## BaAg2ZrTe4 (barium silver zirconium telluride) (Cmm2, #35)
GGA-PBE results
hole mass (harmonic mean over directions): 0.573 m_e
shear modulus (Hill average): 8.73 GPa
Young's modulus (Hill average): 22.61 GPa
Poisson's ratio (Hill average): 0.295
longitudinal speed of sound in a polycrystal: 2.320 km/s